Calculated properties

Compound & Symmetry & Case & Method & Formation energy (E$_F$ = E$_g$/2) [eV] \\
\hline
chalcopyrite zinc tin nitride & I$\bar{4}$2d & Ni on the Sn site (NiSn), chemical potential limit: equilibrium with host decomposition phases & r²SCAN with HSE06 band edges & 3.82 \\